Formula & Space group & System & Theory & Remark & Result \\
\hline
cubic BiScBa$_{2}$O$_{6}$ & Fm-3m & - & r²SCAN & - & effective mass of electrons 0.54 m_0 \\
rhombohedral Zn$_{3}$Cd$_{2}$SeTe$_{4}$ & R3m & - & LDA & - & calculated band gap 0.47 eV \\
orthorhombic BiSc$_{2}$SbO$_{8}$ & Cmmm & - & M11-L & - & calculated band gap 0.73 eV \\
SrGa4 & I4/mmm & - & LDA & - & density of electronic states g(E) within roughly 0.2 eV on either side of the Fermi level 0.217 states/eV per atom \\
eta-Sn$_{4}$Au & Ccce & biaxial ε$_{∥}$ = +0.8%, (010) plane & SevenNet-l3i5 (machine-learned potential) & - & energy relative to the unstrained structure 0.318 meV/atom; direction-averaged in-plane stress σ$_{ip}$ (positive for tension) 0.233 GPa \\
orthorhombic In$_{3}$Ga$_{3}$As$_{2}$Bi$_{4}$ & Pmm2 & - & PET-OMAD-S (machine-learned potential) & - & ΔH$_{f}$ 0.00 eV per atom \\
Ba2CdGa2O6 & C2/m & - & r2SCAN+D3(BJ)-ATM & - & wavenumber of the lowest-lying optical phonon at the Brillouin zone centre (negative if imaginary) -46.30 1/cm; relative permittivity ε$_{r}$ (electronic contribution, averaged over directions) 3.939; mean long-wavelength refractive index 1.985 \\
tetragonal Hg$_{4}$SSe$_{2}$Te & P4/mmm & cell parameters taken from Pb$_{4}$SSe$_{2}$Te & r²SCAN & - & density of electronic states g(E) within roughly 0.2 eV on either side of the Fermi level 0.719 states/eV per atom \\
Mg$_2$NaAlTe$_4$ & I$\bar{4}$2m, tetragonal & - & PET-OMAD-S (machine-learned potential) & - & polycrystalline shear modulus in the Voigt-Reuss-Hill approximation 9.07 GPa; aggregate Young's modulus Y (VRH) 24.77 GPa; elastic stiffness constant C$_{11}$ 43.56 GPa; elastic stiffness constant C$_{12}$ 27.04 GPa; elastic stiffness constant C$_{13}$ 26.74 GPa; elastic stiffness constant C$_{33}$ 32.28 GPa \\
rhombohedral CdPbSTe & R3m & - & r²SCAN & - & calculated band gap 0.85 eV \\
tetragonal BiCs$_{2}$OF$_{5}$ & I4mm & - & r2SCAN+D3(BJ)-ATM & - & average volume per atom 22.0 A^3/atom \\
cubic perovskite HgCsF$_{3}$ & Pm-3m & -3.6% (111) biaxial strain, out-of-plane dimension fixed & GW (G0W0@PBE) & - & calculated minimum direct band gap 5.292 eV \\
RuPdNi2Si8 & P4/mmm & - & GGA-PBEsol & - & elastic stiffness constant C$_{44}$ 67.00 GPa; ν$_{H}$ 0.377; aggregate compressional wave velocity V$_{P}$ 6.443 km/s; transverse acoustic velocity v$_{T}$ in polycrystalline form 2.859 km/s; Debye temperature from elastic constants 397.8 K \\
CsKRb2Br4F4 & Amm2 & - & vdW-DF3-opt1 & doubtful: it includes the strain energy of another functional's geometry & enthalpy of mixing ΔH$_{mix}$ from the I4mm end members CsRbBr$_{2}$F$_{2}$ and KRbBr$_{2}$F$_{2}$ 7.863 meV/atom \\
tetragonal Mo$_{2}$HfN & P4/nmm & - & GGA-PBEsol & - & wavenumber of the lowest-lying optical phonon at the Brillouin zone centre (negative if imaginary) 86.00 1/cm \\
BaSnHgO2Cl2 & Cm & - & r²SCAN & - & static dielectric constant ε$_{0}$ 18.9 \\
hexagonal Sn$_{6}$Ga$_{2}$Mn & P-62m & - & HSE & not the ground state; doubtful & electron spin polarization in an energy window around E$_{F}$ -17.52 % \\
ZrTa5Pt2 & P-4m2 & - & EAM (force field) & - & wavenumber of the lowest-lying optical phonon at the Brillouin zone centre (negative if imaginary) 68.16 1/cm \\
Ti2Si & P4/nmm & - & r²SCAN & - & ρ$_{ph}$(300 K) in the ab plane 38.01 micro-ohm cm; phonon resistivity ρ$_{ph}$ parallel to c at T = 300 K 75.43 micro-ohm cm; electron-phonon coupling strength λ 0.544; electronic MFP λ$_{e}$ (T = 300 K) 3.077 nm \\
AgAl2O3Cl & Cm & - & HSE & without LO-TO splitting & highest phonon wavenumber at q = 0 (without LO–TO splitting) 890 1/cm \\
tetragonal Ga$_{3}$Fe$_{4}$ & I4/mmm & - & r²SCAN & - & average volume per atom 12.9 A^3/atom \\
tetragonal CuCdY & I4mm & cell parameters taken from YAgCu & optB88-vdW & - & density of electronic states g(E) within roughly 0.2 eV on either side of the Fermi level 0.565 states/eV per atom; average Fermi velocity 4.223 10⁵ m/s \\
hexagonal LiAgNaSb & P6$_{3}$mc & - & PET-OMat-S (machine-learned potential) & - & polycrystalline shear modulus in the Voigt-Reuss-Hill approximation 12.12 GPa; aggregate Young's modulus Y (VRH) 32.53 GPa; frequency of the highest optical mode at Γ in the computed cell 314.5 1/cm; ν$_{H}$ 0.342; aggregate compressional wave velocity V$_{P}$ 3.244 km/s; transverse acoustic velocity v$_{T}$ in polycrystalline form 1.589 km/s \\
Ge7Si5C2 & R3m & - & GGA-PBEsol & - & density of electronic states g(E) within roughly 0.4 eV on either side of the Fermi level 0.127 states/eV per atom; polycrystalline shear modulus in the Voigt-Reuss-Hill approximation 54.80 GPa; aggregate Young's modulus Y (VRH) 136.6 GPa; elastic stiffness constant C$_{11}$ 153.1 GPa; elastic stiffness constant C$_{12}$ 54.39 GPa; elastic stiffness constant C$_{13}$ 45.51 GPa \\